{"compound": "AlN", "space_group": "P63mc", "system": "cleavage through a sheet of Fe on Al sites in the (10-10) plane, wurtzite structure, 1.62 Fe per nm² or 1 per 4 primitive cells of the plane, neutral cell, cut between atomic planes 1.79 Å apart, with Al and N outermost on both sides", "method": "PBEsol on rescaled r²SCAN geometries", "remark": "not checked against measurements; may depend on the slab's thickness", "change in relaxed ideal work of fracture per Fe atom (energy at the new surface minus that in the bulk, negative if embrittling) [eV]": -0.73, "relative change in relaxed work of separation with respect to the pure crystal [%]": -4.0, "relaxed cleavage energy (sum over both faces) [J m⁻²]": 4.50}